Task: estimate the HSE06 with spin–orbit coupling result for electrons in LaTa3O9 (P21/m).
Answer: maximum power factor divided by relaxation time at 300 K with a Seebeck coefficient magnitude of at least 100 μV/K 8.7 ×10¹⁰ W/(m K² s)

Task: estimate the HSE06 with spin–orbit coupling result for CB electrons in orthorhombic SrCaHf2O6 (Imm2).
Answer: highest power factor normalised by the relaxation time at 300 K 4.0 ×10¹⁰ W/(m K² s), highest power factor normalised by the relaxation time at 600 K 14 ×10¹⁰ W/(m K² s) and highest power factor normalised by the relaxation time at 900 K 31 ×10¹⁰ W/(m K² s)